Simulation summary

| Formula | Symmetry | Method | Remark | Formation energy [eV per atom] | measured |
|---|---|---|---|---|---|
| PtTiS3Te | P3m1 | DFT (LDA) | - | -0.86 | - |
| chalcopyrite-type zinc germanium phosphide | - | hybrid DFT (HSE06) | - | -0.27 | formation enthalpy -96.7 kJ/mol |
| ZnAg2GeTe4 | I-42m | hybrid DFT (HSE06) | - | -0.25 | - |
| Sn2In2STe4 | P-3m1 | DFT (LDA) | - | -0.30 | - |
| Mg4BiSbN6 | Cm | r2SCAN+D3(BJ) | - | -0.42 | - |
| ordered CdSe0.5Te0.5 | I-42d | PET-OMAD-S (machine-learned potential) | - | -0.46 | - |
| Sb4S5 | P2_1 | vdW-DF-C09 | doubtful: it includes the strain energy of another functional's geometry | -0.25 | - |
| Pd7Ni2 | Fmmm | MACE-MPA-0 (machine-learned potential) | - | 0.01 | - |
| TiZrHfS6 | P312 | DFT (LDA) | doubtful: it includes the strain energy of another functional's geometry | -1.59 | - |
| ordered AlAs0.75Sb0.25 | R3m | MS-B86bl | - | -0.42 | - |
| Sc2Ba2P2N | I4/mmm | DFT (r2SCAN) | doubtful: it relaxed to a cell whose proportions differ from the given one's by over 8% | -1.53 | - |
| PbHg2SSe2 | P3m1 | PET-MAD-S 1.6 (machine-learned potential) | - | -0.30 | - |